[r2SCAN-L] La2AgAuO4 in P-1, +2% uniaxial strain along [010], other dimensions held (remark: doubtful): directionally averaged hole effective mass (harmonic mean) = 0.916 m₀
[r2SCAN+rVV10] Na2Li2MgZnTe4 in Cm, +3.6% uniaxial strain along [010]: directionally averaged hole effective mass (harmonic mean) = 0.570 m₀, elastic strain energy = 4.743 meV/atom, uniaxial stress (tension positive) = 1.564 GPa
[DFT-LDA] C12H10N2Te2 in P1, triclinic (remark: doubtful): directionally averaged hole effective mass (harmonic mean) = 6.328 m₀
[DFT-LDA] CaPbCl4 in C2/m, monoclinic (remark: doubtful): directionally averaged hole effective mass (harmonic mean) = 0.901 m₀
[MS2] ordered Mg0.5Zn0.5Se in Aem2, orthorhombic: directionally averaged hole effective mass (harmonic mean) = 0.421 m₀
[r2SCAN meta-GGA] CuSiPS in R3m, rhombohedral: directionally averaged hole effective mass (harmonic mean) = 0.510 m₀, median optical transition energy = 4.757 eV
[rVV10] carbon dioxide in Pa-3, cubic, at 4 GPa (remark: doubtful): directionally averaged hole effective mass (harmonic mean) = 3.256 m₀
[rVV10] C10H18 in P21/c, at 2 GPa: directionally averaged hole effective mass (harmonic mean) = 1.830 m₀
[r2SCAN meta-GGA] magnesium tantalate in C2/m, monoclinic (remark: doubtful): directionally averaged hole effective mass (harmonic mean) = 2.800 m₀
[mBEEF] BaMg3O4 in Cmmm, orthorhombic: directionally averaged hole effective mass (harmonic mean) = 1.078 m₀
[GLLB-SC] Rb2TeBr2Cl2I2 in C2/m, monoclinic: directionally averaged hole effective mass (harmonic mean) = 1.406 m₀
[DFT-LDA] P4SO6 in P21/c, monoclinic, at 2 GPa: directionally averaged hole effective mass (harmonic mean) = 0.748 m₀
[DFT (PBEsol)] ordered Na0.25Li0.75TaO3 in Im-3, cubic (remark: doubtful): directionally averaged hole effective mass (harmonic mean) = 2.141 m₀
[r2SCAN meta-GGA] Sc3SbIn2F14 in Imm2, orthorhombic, at 15 GPa: directionally averaged hole effective mass (harmonic mean) = 3.586 m₀
[DFT (PBEsol)] AuAlO2 in Pna21, orthorhombic, cell parameters taken from AgAlO2: directionally averaged hole effective mass (harmonic mean) = 2.609 m₀
[r2SCAN+D3(BJ)+SOC] ScSiSe3 in P-31m, trigonal: directionally averaged hole effective mass (harmonic mean) = 1.555 m₀